r2SCAN predicts that Sn incorporated on the In sublattice (SnIn) in tetragonal InGa<sub>2</sub>AsSb<sub>2</sub> (space group No. 119) (1 out of 5) has a unit cell dimension a of 4.336 angstrom, a c-axis lattice parameter of 18.55 angstrom, a mean dopant-site bond length (CN = 4) of 2.817 angstrom and a relative variation of the volume per atom of 1.334 %. r2SCAN gives a (11-20) slab of rhombohedral ordered Cd<sub>0.8</sub>Hg<sub>0.2</sub>S (space group No. 160) (4.1-Å-thick slab) a surface formation energy of 0.35 J/m^2. BLYP gives the (010) surface of demicheleite-(I) (BiSI) (space group Pnma) (6.3 Å film) (remark: doubtful: it includes the strain energy of another functional's geometry) a surface formation energy of 0.27 J/m^2. r²SCAN+D3(BJ) predicts that a sheet of WS3 (space group P4/ncc) (2 layers) has an IP of 5.97 eV. revPBE predicts that monoclinic ordered Hf<sub>0.5</sub>Ti<sub>0.5</sub>Si (space group No. 11) has a density of states within about 0.2 eV of the Fermi energy of 0.280 states/eV per atom. PBEsol predicts that a neutral N self-interstitial (N<sub>i</sub>) in trigonal YScInN<sub>3</sub> (space group No. 156) (supercell size: 24 atoms, reference: pure elements) has a formation enthalpy of 2.65 eV. HSE06@PBE gives a (110) slab of cubic MgO (space group No. 225) (10.5-Å-thick slab) a calculated E<sub>g</sub>^dir of 3.623 eV. When bulk MgO (Fm-3m) is measured, the band gap is 7.8 eV (direct). LDA gives the (11-20) surface of KTiPBr (space group R3m) (5.7 Å film) (remark: doubtful: the cells may differ in a second way, such as a distortion that only some of them made, so their differences needn't come from the stated change) an IP of 3.63 eV. MACE-MPA-0 (machine-learned potential) predicts that a (010) slab of orthorhombic WMn (space group No. 35) (6.4-Å-thick slab) has a surface formation energy of 2.62 J/m^2. PET-OMAD-S+D3(BJ) (machine-learned potential) predicts that an ultrathin sheet of WTe<sub>2</sub> has an average in-plane Young's modulus of the sheet of 101.9 N/m. PBEsol predicts that monoclinic Si<sub>3</sub>C<sub>2</sub> (space group No. 8) has a density of states within about 0.4 eV of the Fermi energy of 0.162 states/eV per atom. r2SCAN gives TaMoN (space group P4/nmm) a unit cell dimension a of 3.082 angstrom and a c-axis lattice parameter of 7.828 angstrom. As measured, TaMoN (P4/nmm) has a = 3.081, c = 7.8 Å (Z phase, filled θ-CuTi type).